We ran WC on Ga2Al2As3P (Pm) and found that its mixing energy relative to GaAlAs2 and GaAlP2 in the Pmc21 structure is 5.126 meV per atom.
We ran LDA on GaAlAsP (Pmc21) and found that its mixing energy relative to GaAlAs2 and GaAlP2 in the Pmc21 structure is 2.658 meV per atom.